Computed values

r²SCAN+rVV10 run on Zn3AsTe2 (0001) surface [P-3m1, No. 164] finished: surface energy = 0.23 J m⁻²
r²SCAN+rVV10 run on In8CAs7HS31 (010) surface [P1, No. 1] finished: surface energy = 0.37 J m⁻²
r²SCAN+rVV10 run on Cs2ZrO3 (001) surface [Cmce, No. 64] finished: surface energy = 0.35 J m⁻²
DFT-r2SCAN run on BaRh2P4 (211) surface [I4/mmm, No. 139] finished: surface energy = 0.72 J m⁻²
r²SCAN+rVV10 run on MgCo2Ga4Ge (110) surface [P2, No. 3], without spin polarization (remark: perhaps lowered by a distortion) finished: surface energy = 1.24 J m⁻²
DFT-r2SCAN run on BeAs2O6 (201) surface [C2, No. 5] finished: surface energy = 0.69 J m⁻²
DFT-r2SCAN run on Mg3FeGeO6 (10-1) surface [C2, No. 5] finished: surface energy = 1.08 J m⁻²
DFT-PBEsol run on La2AlIrO6 [P21/c], (012) surface (remark: may be polar) finished: surface energy = 1.68 J m⁻²
DFT-r2SCAN run on LiMnSe2 (114) surface [I-42d, No. 122] finished: surface energy = 0.40 J m⁻²
DFT-r2SCAN run on HfCo2Si2 (116) surface [I4/mmm, No. 139], without spin polarization finished: surface energy = 2.28 J m⁻²
DFT-r2SCAN run on RbTl3Cr2V2Cl12 [Pm], (110) surface finished: surface energy = 0.09 J m⁻²
DFT-r2SCAN run on ScPd5Sn (101) surface [P4/mmm, No. 123] finished: surface energy = 1.55 J m⁻²
DFT (LDA) run on YPbSnGe [Cmcm], (081) surface finished: surface energy = 0.69 J m⁻²
DFT-r2SCAN run on 15R-SiC (11-20) surface finished: surface energy = 3.07 J m⁻² [measured: SiC (hexagonal, P63mc): mean surface energy 3 J/m²]
DFT-r2SCAN run on Nb2Ni5Cu [P4/mmm], (113) surface, no spin finished: surface energy = 2.51 J m⁻²
DFT-r2SCAN run on KInTe2 [I4/mcm], (211) surface finished: surface energy = 0.26 J m⁻²
DFT-r2SCAN run on ScTi6Ru7 [R-3], (11-20) surface finished: surface energy = 2.80 J m⁻²
DFT-r2SCAN run on Ba2Pt2CdZn (001) surface [P-4m2, No. 115] finished: surface energy = 0.31 J m⁻²
DFT-r2SCAN run on La5Sm3O12 [P3m1], (01-11) surface finished: surface energy = 0.97 J m⁻²
DFT-r2SCAN run on SrAg2V4O12 (101) surface [P4/nbm, No. 125] (remark: perhaps lowered by a distortion) finished: surface energy = 0.58 J m⁻²
r²SCAN+rVV10 run on Ta4Nb3Te14 [C2/m], (20-1) surface finished: surface energy = 0.23 J m⁻²
DFT-r2SCAN run on ScMo3 (10-12) surface [P3m1, No. 156] finished: surface energy = 2.47 J m⁻²
DFT-r2SCAN run on pyrite-type PtO2 (210) surface finished: surface energy = 1.85 J m⁻²
r²SCAN+rVV10 run on PdBi2 [Pa-3], (100) surface finished: surface energy = 0.62 J m⁻²